Simulation summary

We ran r²SCAN on Ti₄ZrSe₈ (space group R3̄m) and found that its Zr atomic magnetic moment μ(Zr) is 0.04 Bohr magnetons.
When SrFe4Al8 (space group I4/mmm) is calculated with r²SCAN, the Sr atomic magnetic moment μ(Sr) is -0.04 Bohr magnetons and the Fe atomic magnetic moment μ(Fe) is 2.24 Bohr magnetons.
We ran r²SCAN on Ti₃FeTe₆ (space group R3̄) and found that its Fe atomic magnetic moment μ(Fe) is 3.28 Bohr magnetons and its Te atomic magnetic moment μ(Te) is 0.09 Bohr magnetons.
We ran r2SCAN+rVV10 on Cs3LiPu2S6 (space group C2/m) and found that its Pu atomic magnetic moment μ(Pu) is 4.03 Bohr magnetons.
We ran r²SCAN on IrMnKP₂ (space group I4̄m2) and found that its Mn atomic magnetic moment μ(Mn) is 2.59 Bohr magnetons, its Ir atomic magnetic moment μ(Ir) is -0.28 Bohr magnetons and its P atomic magnetic moment μ(P) is -0.13 Bohr magnetons.
When Ir₂MnZr₃ (space group Cmmm) is calculated with r²SCAN, the Mn atomic magnetic moment μ(Mn) is 3.37 Bohr magnetons.
When Co₈VY₃ (space group R3m) is calculated with r²SCAN, the V atomic magnetic moment μ(V) is -1.28 Bohr magnetons.
When NpBa₂K₂O₆ (space group C2/m) is calculated with r²SCAN, the Np atomic magnetic moment μ(Np) is 1.03 Bohr magnetons.
When Bi₂GaLa₅ (space group Pbam) is calculated with r2SCAN+rVV10, the Ga atomic magnetic moment μ(Ga) is -0.11 Bohr magnetons and the Bi atomic magnetic moment μ(Bi) is -0.03 Bohr magnetons.
We ran r²SCAN on henmilite Ca₂CuB₂O₁₂H₁₂ (space group P1̄) and found that its Cu atomic magnetic moment μ(Cu) is 0.66 Bohr magnetons.
We ran r²SCAN on Fe₂TiB₄ (space group Immm) and found that its Ti atomic magnetic moment μ(Ti) is 0.04 Bohr magnetons and its Fe atomic magnetic moment μ(Fe) is 2.27 Bohr magnetons.
We ran r2SCAN+U on NiBa₂F₆ (space group Cmce) and found that its Ni atomic magnetic moment μ(Ni) is 1.71 Bohr magnetons. In experiments on NiBa2F6 (tetragonal, I4/mmm), the ordered moment is 1.9 μB (for Ni, 4.2 K).
When Am3CmV4O16 (space group C222) is calculated with r²SCAN, the magnetic moment per Cm site is 6.44 Bohr magnetons.
When Ac2CoMnO6 (space group Fm-3m) is calculated with r2SCAN+U, the Co atomic magnetic moment μ(Co) is 2.50 Bohr magnetons and the Mn atomic magnetic moment μ(Mn) is 2.78 Bohr magnetons.
When Ru₂NiHfB (space group P4/mmm) is calculated with r²SCAN, the Hf atomic magnetic moment μ(Hf) is -0.07 Bohr magnetons, the Ni atomic magnetic moment μ(Ni) is 0.38 Bohr magnetons and the Ru atomic magnetic moment μ(Ru) is 0.31 Bohr magnetons.
When Sc₄AuC₂Bi (space group P6̄m2) is calculated with r²SCAN, the Au atomic magnetic moment μ(Au) is 0.04 Bohr magnetons.
When Pt₈Ni₂Fe (space group C2/m) is calculated with r²SCAN, the Fe atomic magnetic moment μ(Fe) is 3.50 Bohr magnetons and the Ni atomic magnetic moment μ(Ni) is 1.03 Bohr magnetons.
When Pu₂LiCl₈ (space group C2/m) is calculated with r2SCAN+rVV10, the Pu atomic magnetic moment μ(Pu) is 4.31 Bohr magnetons.
When SrCoS₂O₈ (space group R3̄) is calculated with r2SCAN+U, the Co atomic magnetic moment μ(Co) is 2.66 Bohr magnetons.
When Co₉Si₄B₂ (space group I4̄2m) is calculated with r²SCAN, the Si atomic magnetic moment μ(Si) is -0.04 Bohr magnetons and the B atomic magnetic moment μ(B) is -0.03 Bohr magnetons.
We ran r2SCAN+rVV10 on RbPuVS4 (space group P21/m) and found that its Pu atomic magnetic moment μ(Pu) is 4.80 Bohr magnetons and its V atomic magnetic moment μ(V) is 0.82 Bohr magnetons.
When W₂AgEuO₈ (space group C2/m) is calculated with r²SCAN, the Eu atomic magnetic moment μ(Eu) is 5.96 Bohr magnetons.
We ran r²SCAN on KEuFeH6 (space group F-43m) and found that its Eu atomic magnetic moment μ(Eu) is 6.69 Bohr magnetons and its Fe atomic magnetic moment μ(Fe) is -0.74 Bohr magnetons.
When ZnMnMg₁₄ (space group P6̄m2) is calculated with r²SCAN, the Mn atomic magnetic moment μ(Mn) is 4.28 Bohr magnetons.
When PuAuCd₂O₆ (space group C2/m) is calculated with r2SCAN+U, the Pu atomic magnetic moment μ(Pu) is 2.62 Bohr magnetons.
When RhMn₂Cr (space group P4/mmm) is calculated with r²SCAN, the Cr atomic magnetic moment μ(Cr) is -2.91 Bohr magnetons, the Mn atomic magnetic moment μ(Mn) is 3.73 Bohr magnetons and the Rh atomic magnetic moment μ(Rh) is 0.65 Bohr magnetons.
We ran r²SCAN on Cr₂CeNa₃Se₆ (space group C2/m) and found that its Ce atomic magnetic moment μ(Ce) is 0.98 Bohr magnetons and its Cr atomic magnetic moment μ(Cr) is 3.02 Bohr magnetons.
When C₁₆H₂₈MnN₁₀O₁₀ (space group P1̄) is calculated with r2SCAN+rVV10, the Mn atomic magnetic moment μ(Mn) is 4.25 Bohr magnetons.
We ran r²SCAN on PuAgSrS₃ (space group Cmcm) and found that its Pu atomic magnetic moment μ(Pu) is 4.76 Bohr magnetons.
We ran r²SCAN on In₂Cu₄MnSc (space group P4/mmm) and found that its Mn atomic magnetic moment μ(Mn) is 4.01 Bohr magnetons.
We ran r2SCAN+rVV10 on UTlSe₂F (space group P2₁/m) and found that its U atomic magnetic moment μ(U) is 1.61 Bohr magnetons.
When IrNi₄Co (space group P1̄) is calculated with r²SCAN, the Co atomic magnetic moment μ(Co) is 2.10 Bohr magnetons and the Ir atomic magnetic moment μ(Ir) is 0.80 Bohr magnetons.